Simulation summary

Within DD-RSH-CAM, Re_{Ga} in IGZO (space group #160) (remark: a further charge may be stable) is found to have a most positive thermodynamically stable charge state of 4 e and a lowest stable defect charge state of 0.00 e.